First-principles data

Within r²SCAN+rVV10, a surface O atom (bonded to Sn, and to Mo of the adsorbate; 0.1 Å above the adsorbate-free surface's top heavy atom) beside the adsorbed product of the step O-H* + MoO2Cl2 → O-MoO2Cl* + HCl on hydroxylated rutile SnO2(110), with 4.7 terminal OH and 4.7 bridging OH per nm² (coverage 0.78 per nm²) (remark: the product may have lower forms) is found to have a bond length d(O-Sn) of 2.03 Å and an interatomic distance of the O-Mo bond (substrate to adsorbate) of 1.81 Å.